First-principles data

Within a learned potential, on a structure that the potential relaxed and DFT didn't, Ba2CrF6 in C2/m, #12 is found to have a mean atomic volume of the structure optimised with a machine-learned potential and not with DFT of 17.01 A^3/atom, a ΔE_f with both energy and relaxation from an ML potential instead of DFT of -3.596 eV per atom and an energy relative to competing phases from a machine-learning potential, on a geometry optimized with the potential but not with DFT of 116 meV/atom. Ca3Ge2Pd12Sc in R-3m, #166 was studied in a learned potential, on a structure that the potential relaxed and DFT didn't, where its mean atomic volume of the structure optimised with a machine-learned potential and not with DFT equals 17.34 A^3/atom, its ΔE_f with both energy and relaxation from an ML potential instead of DFT equals -0.703 eV per atom and its energy relative to competing phases from a machine-learning potential, on a geometry optimized with the potential but not with DFT equals 43 meV/atom.